bare (110)-oriented molybdenum surface, O atom (bonded to Ru) of intact adsorbed RuO4, surface coverage 0.89 nm⁻² / r2SCAN ΔSCF on r2SCAN+rVV10 geometries (remark: its lab check passed, but had no case like this; partly dissociated, with a bond stretched by over 18%; at best metastable, as a reacted form is lower; a charge-transfer final state, so the main line may lie higher) / binding energy E_b of the oxygen 1s level with respect to the Fermi energy after calibration to one experimental line: 529.98 eV
surface-hydroxylated m-ZrO2(-111) (4.5 OH_br/nm²), surface O atom (bonded to 2 H and Zr; accepting an H bond from O, donating an H bond to O; 0.6 Å above the adsorbate-free surface's top heavy atom) beside reacted acetylacetone (enol) (split into C5H7O2 (on Zr) and H (on O)), surface coverage 0.75 nm⁻² / HSE06 ΔSCF on r2SCAN+rVV10 geometries (remark: its lab check passed, but had no case like this; other products may be lower) / O 1s core ionization energy (relative to the vacuum level of the surface with no adsorbate, calibrated using one experimental peak): 538.18 eV / O 1s BE shift from the substrate signal: 3.55 eV
SiO2(101) (α-cristobalite, single SiOH: 4.9 nm⁻²), surface O atom (bonded to Si, and to Ga of the adsorbate; 0.3 Å below the adsorbate-free surface's top heavy atom) beside the adsorbed product of the step O-H* + GaMe3 → O-GaMe2* + CH4, surface coverage 0.61 nm⁻² / r2SCAN ΔSCF on r2SCAN+rVV10 geometries (remark: its lab check passed, but had no case like this; the product may have lower forms) / O 1s core ionization energy (relative to the vacuum level of the surface with no adsorbate, calibrated using one experimental peak): 536.40 eV / O 1s BE shift from the substrate signal: -1.58 eV / initial-state part of BE(O 1s) − BE(substrate O 1s): -1.09 eV / final-state relaxation term in BE(O 1s) − BE(substrate O 1s): -0.49 eV
adsorbate-free Si(100) with buckled Si-Si dimers in a p(2×2) arrangement, O atom (bonded to C; 4.1 Å above the adsorbate-free surface's top heavy atom) of intact adsorbed W(CO)6, surface coverage 0.85 nm⁻² / PBEsol ΔSCF on r2SCAN+rVV10 geometries (remark: its lab check passed, but had no case like this; at best metastable, as a reacted form is lower; less sure, as electrons probably drifted into a level that the hole pulls down) / O 1s core ionization energy (relative to the vacuum level of the surface with no adsorbate, calibrated using one experimental peak): 538.75 eV
hydroxylated α-Al2O3(0001), with 15.3 bridging OH per nm², surface O atom (bonded to H and 2 Al, and to Zr of the adsorbate; donating 2 H bonds to O; level with the adsorbate-free surface's top heavy atom; one of 2 alike) beside the adsorbed product of the step O-H* + ZrCl4 → O-ZrCl3* + HCl, coverage 0.73 per nm² / r2SCAN ΔSCF on r2SCAN+rVV10 geometries (remark: its lab check passed, but had no case like this; the product may have lower forms) / O 1s core ionization energy (relative to the vacuum level of the surface with no adsorbate, calibrated using one experimental peak): 535.94 eV / O 1s BE shift from the substrate signal: 1.70 eV / initial-state part of BE(O 1s) − BE(substrate O 1s): 1.28 eV / final-state relaxation term in BE(O 1s) − BE(substrate O 1s): 0.42 eV
amorphous Ta2O5 sandwiched between TiN(001) electrodes with 5.2 additional O atoms/nm², O atom (bonded to 1 Ti at 1.83 Å and 1 Ta at 1.86 Å with an angle of 121°; 1.8 Å into the amorphous Ta2O5 from the electrode's outer plane) in a stack / PBEsol ΔSCF on r2SCAN geometries (remark: atoms' shifts narrowly missed their lab check; one small model of the interface; the oxide's binding energies are probably too high) / binding energy of the oxygen 1s core level from the Fermi energy, calibrated using one experimental line: 529.87 eV
bare (10-10) facet of hexagonal wurtzite ZnO, surface O atom (bonded to 4 Zn; 1.0 Å below the surface's top heavy atom; one of 8 alike) / PBEsol ΔSCF on r2SCAN+rVV10 geometries / O 1s photoelectron peak position on a vacuum-referenced binding-energy scale calibrated with one experimental line: 535.99 eV / O 1s BE shift from the substrate signal: 0.38 eV
amorphous HfO2 between TiN(001) electrodes with 5.2 more O per nm², O atom (bonded to 1 Ti at 1.73 Å and 1 Hf at 2.22 Å with an angle of 134°; 2.1 Å into the amorphous HfO2 from the electrode's outer plane) in a stack / LAK ΔSCF on r2SCAN geometries (remark: atoms' shifts narrowly missed their lab check; one small model of the interface; the stack has a lower, rebuilt form; the oxide's binding energies are probably too high) / binding energy of the oxygen 1s core level from the Fermi energy, calibrated using one experimental line: 529.43 eV
bare TiN(100), O atom (in C5H9O2; bonded to C, and to Ti of the surface; one of 2 alike) of reacted tBuCOOH (split into C5H9O2 (on Ti) and H (on Ti)), coverage 0.86 per nm² / RPBE ΔSCF on r2SCAN+rVV10 geometries (remark: its lab check passed, but had no case like this; other products may be lower) / binding energy E_b of the oxygen 1s level with respect to the Fermi energy after calibration to one experimental line: 531.84 eV
amorphous InGaZnO4 surface at a coverage of 6.9 OH per nm², surface O atom (bonded to Ga and In, and to Al of the adsorbate; 0.4 Å below the adsorbate-free surface's top heavy atom) beside the adsorbed product of the step O-AlMe(OiPr)* + H2O → O-Al(OH)(OiPr)* + CH4 (earlier: AlMe2(OiPr) monomer binds at O-H and loses Me as CH4), surface coverage 0.86 nm⁻² / PBEsol ΔSCF on r2SCAN+rVV10 geometries (remark: its lab check passed, but had no case like this; one small patch, and a learned potential made the glass; the surface is metastable, as it has a lower form; the product may have lower forms) / O 1s core ionization energy (relative to the vacuum level of the surface with no adsorbate, calibrated using one experimental peak): 535.19 eV / O 1s BE shift from the substrate signal: 0.54 eV
clean MgO(100), O atom (bonded to C; O-C 1.14 Å; one of 2 alike) of intact adsorbed W(CO)6, surface coverage 0.71 nm⁻² / HSE06 ΔSCF on r2SCAN+rVV10 geometries (remark: its lab check passed, but had no case like this) / O 1s core ionization energy (relative to the vacuum level of the surface with no adsorbate, calibrated using one experimental peak): 537.90 eV / O 1s BE shift from the substrate signal: 4.21 eV
bare (111)-oriented rhodium surface, O atom (in O2; bonded to O, and to Rh of the surface) of reacted O3 (split into O (on Rh) and O2 (on Rh)), surface coverage 1.01 nm⁻² / PBEsol ΔSCF on r2SCAN+rVV10 geometries (remark: other products may be lower) / binding energy E_b of the oxygen 1s level with respect to the Fermi energy after calibration to one experimental line: 530.77 eV
surface-hydroxylated m-HfO2(001) (7.6 OH_br/nm²), O atom (in C6H17HfN2O; bonded to H and Hf, and to Hf of the surface) of the adsorbed product of the step O-Hf(NEtMe)3* + H2O → O-Hf(NEtMe)2(OH)* + HNEtMe (earlier: Hf(NEtMe)4 binds at O-H and loses NEtMe as HNEtMe), surface coverage 0.95 nm⁻² / PBEsol ΔSCF on r2SCAN+rVV10 geometries (remark: its lab check passed, but had no case like this; the product may have lower forms) / O 1s core ionization energy (relative to the vacuum level of the surface with no adsorbate, calibrated using one experimental peak): 536.90 eV / O 1s BE shift from the substrate signal: 1.50 eV
bare Cu(111), O atom (in CO; bonded to C) of the adsorbed product of the step Mo(CO)6 → Mo(CO)5* + CO*, coverage 1.14 per nm² / PBEsol ΔSCF on r2SCAN+rVV10 geometries (remark: its lab check passed, but had no case like this; the product may have lower forms) / binding energy E_b of the oxygen 1s level with respect to the Fermi energy after calibration to one experimental line: 531.42 eV
OH-terminated anatase TiO2(001) (4.7 terminal OH nm⁻²), surface O atom (bonded to H and Ti, and to Ti of the adsorbate; donating an H bond to O; level with the adsorbate-free surface's top heavy atom) beside the adsorbed product of the step O-Ti(OiPr)3* + O3 → O-Ti(OiPr)2(OCMe2-OOOH)* (earlier: Ti(OiPr)4 binds at O-H and loses OiPr as iPrOH), surface coverage 0.78 nm⁻² / HSE06 ΔSCF on r2SCAN+rVV10 geometries (remark: its lab check passed, but had no case like this; the real surface's full reconstruction is left out; the product may have lower forms) / O 1s core ionization energy (relative to the vacuum level of the surface with no adsorbate, calibrated using one experimental peak): 536.91 eV / O 1s BE shift from the substrate signal: 1.16 eV
bare NiSi(010), in the setting Pnma, whose b is the shortest axis, O atom (in OS; bonded to S, and to Si of the surface) of reacted SOCl2 (split into OS (on Ni and Si) and 2 × Cl (on Si)), coverage 0.89 per nm² / RPBE ΔSCF on r2SCAN+rVV10 geometries (remark: its lab check passed, but had no case like this; the thin slab distorts; the surface is metastable, as it has a lower form; other products may be lower) / binding energy E_b of the oxygen 1s level with respect to the Fermi energy after calibration to one experimental line: 530.90 eV
bare RuAl(110), O atom (in O3Ru; bonded to Ru, and to 2 Al and Ru of the surface) of reacted RuO4 (split into O2Ru (on Al and Ru) and 2 × O (on Al and Ru)), coverage 1.00 per nm² / RPBE ΔSCF on r2SCAN+rVV10 geometries (remark: its lab check passed, but had no case like this; other products may be lower) / binding energy E_b of the oxygen 1s level with respect to the Fermi energy after calibration to one experimental line: 529.93 eV
bare SnO2 rutile (110) surface, O atom (in ClMoO2; bonded to Mo) of the adsorbed product of the step MoO2Cl2 → MoO2Cl* + Cl*, surface coverage 0.78 nm⁻² / HSE06 ΔSCF on r2SCAN+rVV10 geometries (remark: its lab check passed, but had no case like this; the product may have lower forms; less sure, as electrons probably drifted into a level that the hole pulls down) / O 1s core ionization energy (relative to the vacuum level of the surface with no adsorbate, calibrated using one experimental peak): 537.77 eV / O 1s BE shift from the substrate signal: 0.77 eV
bare Ru(0001), O atom (bonded to C, and to Ru of the surface; one of 3 alike) of intact adsorbed tricarbonyl(1,3-cyclohexadiene)ruthenium, coverage 0.99 per nm² / RPBE ΔSCF on r2SCAN+rVV10 geometries (remark: its lab check passed, but had no case like this; at best metastable, as a reacted form is lower) / binding energy E_b of the oxygen 1s level with respect to the Fermi energy after calibration to one experimental line: 530.89 eV